{"formula": "V_O–N complex near the a-SiO2/a-InGaZnO4 interface", "case": "within non-crystalline InGaZnO4, 0.7 Å from interface no. 2", "xc": "HSE06", "remark": "one site in one model; this method missed its lab check", "defect level (+2/+1) above E_V of a-InGaZnO4 [eV]": 1.46}
{"formula": "V_O + H + F complex near the a-Al2O3/a-InGaZnO4 interface", "case": "within non-crystalline InGaZnO4, 0.7 Å from interface no. 2", "xc": "HISS", "remark": "one site in one model; one charge is only metastable; an unsure charge correction; the same calculation in HSE06 missed its lab check", "defect level (+2/+1) above E_V of a-InGaZnO4 [eV]": 6.56}